{"formula": "Hg3ZnCd2S5Te", "sg": "P1", "xc": "PBEsol", "mixing enthalpy with respect to P3 Cd2Zn4S5Te and P3 Cd2Hg4S5Te [meV per atom]": -0.616}